Calculated properties

According to DFT-PBEsol, U₂RuC₂ (I4/mmm, #139) has a N(E) within ~0.2 eV of E_F of 1.563 states/eV per atom, a spin polarization near the Fermi level of 17.80 % and a maximum local spin moment of 0.166 μ_B.

At the r²SCAN-L level, the (100) surface of CaRuGa2 (Pnma) (11.0 Å film) shows a N(E) within ~0.2 eV of E_F of 0.521 states/eV per atom.

According to DFT-PBEsol, NiCuAl₂ (R3m, #160) has a N(E) within ~0.2 eV of E_F of 0.453 states/eV per atom, a mean carrier speed at the Fermi energy of 5.223 10⁵ m/s, a G_H of 54.01 GPa, a Hill Young's modulus E_H of 141.7 GPa, an elastic modulus C11 of 181.5 GPa and an elastic modulus C12 of 96.66 GPa.

At the DFT-HSE06 level, MgLaPd₂Ge₂ (P-3m1, #164) shows a N(E) within ~0.2 eV of E_F of 0.428 states/eV per atom.